isolated slab with 8 metal-atom layers built from bulk ferroelectric Pca21 ZrO2 in the (011) orientation, polar along c, each face carrying 2 H2O per 38 Å² cell, with 1 H⁺ fewer on the positive face and 1 more on the negative face by r²SCAN+rVV10 (remark: not checked against measurements) -> tensile surface stress along the 5.27 Å in-plane lattice vector (compression negative) -0.63 N/m, transverse surface stress (90° to the 5.27 Å cell axis, tensile > 0) 1.46 N/m, abs. shear surface stress (along the 5.27 Å cell axis) 0.17 N/m